DFT results

cubic Ag3CuI4 (space group P-43m, cubic) by GGA-PBE → electron effective mass m* 0.16 m_0
monoclinic ordered Si1.5Ge1.5N4 (space group Pm, monoclinic), germanium-site aluminum (site 1 of 3), 1 out of 6 by PBE+D3 (remark: doubtful: the moment doesn't fit the electron count, so bands are partly filled on this k-mesh) → calculated maximum gap around the Fermi energy 3.474 eV, calculated HOMO-LUMO gap 0.000 eV
CuSn4 (space group Ccce) by PET-OMAD-S (machine-learned potential) → lowest q = 0 optical phonon frequency ν_opt (minus sign if imaginary) 35.87 cm^-1
orthorhombic In3PAs2(010) slab (space group Imm2, orthorhombic), film thickness 19.2 Å by PW91 → valence band maximum below the vacuum level 4.8 eV
monoclinic ordered SnS1.5Se0.5 (space group Cm, monoclinic), 2D sheet, 4-layer-thick film by PBE+D3(BJ) (remark: doubtful: the cell may not be fully relaxed) → electron effective mass m* 0.39 m_0
1T-CoTe2, 2D sheet, 3-layer-thick film by vdW-DF-C09 → average DOS within approximately ±0.2 eV of the Fermi level 0.629 states/eV per atom
monoclinic BiSb3Se4Te2 (space group Pm, monoclinic) by PBE+D3(BJ) → lattice parameter a 7.168 angstrom, unit-cell parameter b 4.128 angstrom, unit-cell parameter c 9.876 angstrom, ρ 6.706 g/cm³, nearest-neighbor distance averaged over all atoms 2.852 angstrom, angle β between the conventional lattice vectors a and c 103.9 °
tetragonal PbSnO2 (space group P4/nmm, tetragonal), 2D sheet, 4-layer-thick film by r²SCAN+rVV10 → E_vac − E_CBM 2.5 eV
AlB2-type NbB2 (space group P6/mmm), neutral Nb vacancy, 24-atom cell by r²SCAN → average DOS within approximately ±0.4 eV of the Fermi level 0.241 states/eV per atom
TaSnS2 (space group P63/mmc), neutral O interstitial, 32-atom cell, from the pure elements by GGA-PBEsol → defect formation energy -1.9 eV
SnGe (space group F-43m), (110) surface, 6.6 Å film, hydrogen-capped by optB88-vdW (remark: doubtful: it includes the strain energy of another functional's geometry) → surface energy γ relative to the bulk crystal and gas-phase H2 0.511 J m⁻²
monoclinic ordered Hg0.5Cd0.5S (space group Cm, monoclinic), neutral vacant mercury site (site 2 of 3), 36-atom host supercell by r²SCAN (remark: doubtful: the moment doesn't fit the electron count, so bands are partly filled on this k-mesh) → cell spin magnetic moment 1 Bohr magnetons, maximum local spin moment 0.126 Bohr magnetons
trigonal Ga2AlAsSb2(11-20) slab (space group P3m1, trigonal), film thickness 6.4 Å by GGA-PBEsol (remark: doubtful: the gap is so narrow that the bands may be crossed or inverted) → calculated direct gap Eg,dir 0.287 eV
trigonal TiZrS3Se (space group P3m1, trigonal), zirconium-site indium, 1 out of 4 by rev-vdW-DF2 → lattice parameter a 3.565 angstrom, unit-cell parameter c 11.62 angstrom, average of the 6 shortest interatomic distances from the doping site 2.613 angstrom, relative change in volume per atom -0.118 %
trigonal In2GaTe3 (space group P-3m1, trigonal), neutral tellurium-on-indium antisite defect, 24-atom host supercell by SCAN → average DOS within approximately ±0.4 eV of the Fermi level 0.420 states/eV per atom
orthorhombic TaMo(010) slab (space group Cmmm, orthorhombic), film thickness 14.0 Å by GGA-PBE → nearest-neighbor distance averaged over all atoms 2.746 angstrom, separation of the film's two opposite outermost atomic planes 11.63 angstrom, separation of the closest pair of atoms 2.710 angstrom
1T-HfSe2 (space group P-3m1), sheet, 1 layer by LDA → valence band maximum below the vacuum level 5.7 eV
trigonal Sn2GeSe6 (space group P-31m, trigonal), 2D sheet, 1-layer by HSE06@PBE → E_vac − E_CBM 5.2 eV
rutile-type ZrO2 by HSE06@PBE → calculated maximum gap around the Fermi energy 5.605 eV, calculated HOMO-LUMO gap 5.605 eV [lab value: ZrO2 (phase not stated): band gap 5.8 eV]
chalcopyrite AgAlSe2 (space group I-42d, tetragonal) by LDA → hole effective mass (harmonic mean over directions) 0.310 m_0, highest Γ-point phonon frequency of the simulation cell 359.1 cm^-1
InGaSTe, 2D sheet by GGA-PBEsol (remark: doubtful) → work function φ 4.5 eV
rhombohedral Cd3SSe2 (space group R3, rhombohedral), sulfur-site phosphorus (site 2 of 2), 1 out of 4 by MACE-MPA-0 (machine-learned potential) → substitution energy E_sub 1.3 eV
AuSe, (010) film, about 8 Å thick, with Cu for the outermost Au by HSEsol → calculated band-gap energy 0.0 eV
monoclinic AuCu3Sn4 (space group C2/m, monoclinic), gold-site lithium, 1 out of 4 by GGA-PBE → average DOS within approximately ±0.4 eV of the Fermi level 0.347 states/eV per atom
MnCoGe2 (space group C2/m) by GGA-PBEsol → cell volume per atom 13 Å^3/atom
monoclinic BiBr3 (space group C2/m, monoclinic), bismuth-site tin, 1 out of 8 by r²SCAN+D3(BJ) → lattice parameter a 7.132 angstrom, unit-cell parameter b 12.35 angstrom, unit-cell parameter c 6.845 angstrom, average of the 6 shortest interatomic distances from the doping site 2.792 angstrom, relative change in volume per atom -0.875 %
rhombohedral ScCl3 (space group R-3, rhombohedral), 2D sheet, 2-layer-thick film by r²SCAN+D3(BJ) → E_vac − E_CBM 4.2 eV
orthorhombic RuNi2Si6(001) slab (space group Immm, orthorhombic), film thickness 5.8 Å by r²SCAN → work function φ 5.0 eV
monoclinic CoPtSi2 (space group P21, monoclinic) by MACE-MPA-0 (machine-learned potential) → shear modulus (VRH average) 43.87 GPa, VRH Young's modulus 122.9 GPa, Poisson's ratio (Hill) 0.401, polycrystalline longitudinal sound velocity 5.110 km/s, transverse acoustic velocity vT in polycrystalline form 2.076 km/s, Debye temperature from elastic constants 300.3 K
tetragonal SiS2 (space group P42/nmc, tetragonal), 2D sheet, 2-layer-thick film by HSE06@PBE → valence band maximum below the vacuum level 6.3 eV
trigonal ordered In0.375Ga0.625N (space group P3m1, trigonal), indium-site zinc (site 2 of 3), with 11.1% zinc by GGA-PBE → lattice parameter a 3.330 angstrom, unit-cell parameter c 21.94 angstrom, average of the 4 shortest interatomic distances from the doping site 2.029 angstrom, relative change in volume per atom -1.384 %
orthorhombic RhCuF8 (space group Imm2, orthorhombic) by r²SCAN+rVV10 → calculated band-gap energy 0.2 eV